Simulation summary

InGaZnO4 [P2/m], S on O's site, with its cations ordered, on the O site with 3 In + 1 Zn neighbours at a mean 2.12 Å, net spin 0 μB at charge +4 and 1 μB at charge +3; r2SCAN (remark: it has rearranged away from the named sites; one charge is never the lowest (negative U); an unsure charge correction; one vibration describes it poorly; from an extrapolated curve; such values missed their lab check); Huang–Rhys S of the final charge state +4 after a vertical transition at the geometry of charge state +3: 60; Huang–Rhys S of the final charge state +3 after a vertical transition at the geometry of charge state +4: 100